Simulation summary

moissanite-6H (CSi), +3% uniaxial strain along [0001] by DFT-r2SCAN -> electron effective mass 0.63 mₑ; vs experimental value: unstrained CSi (6H, P63mc): electron mass 0.61 m_e
ringwoodite (Mg<sub>2</sub>O<sub>4</sub>Si), +1.6% uniaxial strain along [001] by LAK -> electron effective mass 0.40 mₑ
zinc blende AlP, at 2 GPa by PBEsol+D3 -> electron effective mass 0.31 mₑ
C in Fd-3m, -2% biaxial strain in the (001) plane by GLLB-SC -> electron effective mass 0.39 mₑ; vs experimental value: unstrained C (diamond, Fd-3m): electron mass 0.386 m_e (single crystal, conductivity, time-resolved cyclotron resonance)
rutile MgF2 in P42/mnm, at 4 GPa by DFT-PBE -> electron effective mass 0.52 mₑ
ordered CdS<sub>0.5</sub>Se<sub>0.5</sub> in No. 115, +1% uniaxial strain along [001] by AM05 -> electron effective mass 0.08 mₑ
ordered MgTe<sub>0.25</sub>Se<sub>0.75</sub> in No. 8 by DFT (LDA) -> electron effective mass 0.19 mₑ
zinc blende CdTe, -1.5% biaxial strain in the (110) plane by AM05+SOC -> electron effective mass 0.05 mₑ; vs experimental value: unstrained CdTe (F-43m): electron mass 0.11 m_e (298 K)